Calculated properties

- Mg3S2Se (#119): DFT (PBEsol) bulk elastic modulus 54 GPa
- InSc4AlSb6 (#8): PET-OMAD-S (machine-learned potential) bulk elastic modulus 45 GPa